DFT results

FeVMoO7 in P-1, (010) surface; r2SCAN+U; ΔE_ads(H2O) at a metal/metalloid cation site: -0.70 eV; ΔE_ads(CO) at a metal/metalloid cation site: -0.30 eV; E_ads(CO) − E_ads(H2O) on a metal or metalloid ion: 0.41 eV
O8P2PbV(100) slab in P212121; r2SCAN+U; ΔE_ads(H2O) at a metal/metalloid cation site: -0.82 eV; ΔE_ads(CO) at a metal/metalloid cation site: -0.20 eV; E_ads(CO) − E_ads(H2O) on a metal or metalloid ion: 0.62 eV
CaScO(BO3) in Pnma, (210) surface; r²SCAN; ΔE_ads(H2O) at a metal/metalloid cation site: -1.13 eV; ΔE_ads(NH3) at a metal/metalloid cation site: -0.97 eV; E_ads(H2O) − E_ads(NH3) on a metal or metalloid ion: -0.16 eV
NiO4Te(11-1) slab in P21/c; r²SCAN (remark: with the H2O split); ΔE_ads(H2O) at a metal/metalloid cation site: -2.22 eV
BiO4Sc(11-1) slab in P2/c; r²SCAN (remark: with the H2O split); ΔE_ads(H2O) at a metal/metalloid cation site: -1.61 eV
huntite-type lanthanum iron borate(10-11) slab, on: cation, u: Fe 0; r2SCAN+U with 0 eV on Fe; ΔE_ads(H2O) at a metal/metalloid cation site: -1.17 eV; ΔE_ads(NH3) at a metal/metalloid cation site: -1.43 eV; E_ads(H2O) − E_ads(NH3) on a metal or metalloid ion: 0.26 eV
spinel nickel germanate(100) slab; r2SCAN+U (remark: with the H2O split); ΔE_ads(H2O) at a metal/metalloid cation site: -1.98 eV
Gd2Mo4O15(1-10) slab in P-1; r2SCAN+U; ΔE_ads(H2O) at a metal/metalloid cation site: -0.97 eV; ΔE_ads(NH3) at a metal/metalloid cation site: -1.06 eV; E_ads(H2O) − E_ads(NH3) on a metal or metalloid ion: 0.09 eV
Gd4Mo4O11(010) slab in Pbam; r2SCAN+U (remark: with the H2O split); ΔE_ads(H2O) at a metal/metalloid cation site: -2.04 eV; E_ads(H2O) − E_ads(NH3) on a metal or metalloid ion: -0.61 eV
bismuth arsenate(001) slab in I41/a; r²SCAN; ΔE_ads(H2O) at a metal/metalloid cation site: -0.91 eV; ΔE_ads(NH3) at a metal/metalloid cation site: -0.92 eV; E_ads(H2O) − E_ads(NH3) on a metal or metalloid ion: 0.01 eV
rhombohedral bismuth ferrite(11-20) slab in R3c, on: cation; r2SCAN+U (remark: with the H2O split); ΔE_ads(H2O) at a metal/metalloid cation site: -1.59 eV; E_ads(CO) − E_ads(H2O) on a metal or metalloid ion: 1.25 eV
CrKO7V2(100) slab in P2/c; r2SCAN+U; ΔE_ads(H2O) at a metal/metalloid cation site: -0.71 eV; ΔE_ads(NH3) at a metal/metalloid cation site: -0.52 eV; E_ads(H2O) − E_ads(NH3) on a metal or metalloid ion: -0.19 eV
O3SmV(121) slab in Pnma; r2SCAN+U (remark: with the H2O split); ΔE_ads(H2O) at a metal/metalloid cation site: -1.82 eV; E_ads(CO) − E_ads(H2O) on a metal or metalloid ion: 0.92 eV
O7Sn2Sr3(100) slab in Cmcm; r²SCAN (remark: with the H2O split); ΔE_ads(H2O) at a metal/metalloid cation site: -1.54 eV; E_ads(CO) − E_ads(H2O) on a metal or metalloid ion: 1.26 eV
Li2MnO10Si4(010) slab in P-1; r²SCAN; ΔE_ads(H2O) at a metal/metalloid cation site: -1.07 eV; ΔE_ads(NH3) at a metal/metalloid cation site: -1.11 eV; E_ads(H2O) − E_ads(NH3) on a metal or metalloid ion: 0.04 eV
AsCdNaO4(100) slab in Pnma, on: cation; r²SCAN; ΔE_ads(H2O) at a metal/metalloid cation site: -1.07 eV; ΔE_ads(NH3) at a metal/metalloid cation site: -1.23 eV; E_ads(H2O) − E_ads(NH3) on a metal or metalloid ion: 0.16 eV
AuLuO2(01-12) slab in R-3m; r²SCAN; ΔE_ads(H2O) at a metal/metalloid cation site: -1.05 eV; ΔE_ads(NH3) at a metal/metalloid cation site: -1.09 eV; E_ads(H2O) − E_ads(NH3) on a metal or metalloid ion: 0.04 eV
cubic zirconium vanadate(100) slab in Pa-3, on: cation; r2SCAN+U; ΔE_ads(H2O) at a metal/metalloid cation site: -1.02 eV; ΔE_ads(NH3) at a metal/metalloid cation site: -1.34 eV; E_ads(H2O) − E_ads(NH3) on a metal or metalloid ion: 0.32 eV
BiErO6Sr2(001) slab in P21/c; r²SCAN (remark: with the H2O split); ΔE_ads(H2O) at a metal/metalloid cation site: -1.98 eV
MgGe4V2O12 in P1, (011) surface; r2SCAN+U (remark: with the H2O split); ΔE_ads(H2O) at a metal/metalloid cation site: -0.98 eV; E_ads(H2O) − E_ads(NH3) on a metal or metalloid ion: 0.08 eV
As2CoMgO7(110) slab in P21/c; r2SCAN+U; ΔE_ads(H2O) at a metal/metalloid cation site: -1.11 eV; ΔE_ads(NH3) at a metal/metalloid cation site: -1.23 eV; E_ads(H2O) − E_ads(NH3) on a metal or metalloid ion: 0.12 eV
MgO5V2(023) slab in Cmcm; r2SCAN+U; ΔE_ads(H2O) at a metal/metalloid cation site: -1.83 eV; ΔE_ads(CO) at a metal/metalloid cation site: -0.90 eV; E_ads(CO) − E_ads(H2O) on a metal or metalloid ion: 0.94 eV
O12Sr3V5(110) slab in Ia-3d; r2SCAN+U (remark: with the H2O split); ΔE_ads(H2O) at a metal/metalloid cation site: -2.53 eV
La4O12Ti3(0001) slab in R-3; r²SCAN; ΔE_ads(H2O) at a metal/metalloid cation site: -0.92 eV; ΔE_ads(CO) at a metal/metalloid cation site: -0.32 eV; E_ads(CO) − E_ads(H2O) on a metal or metalloid ion: 0.60 eV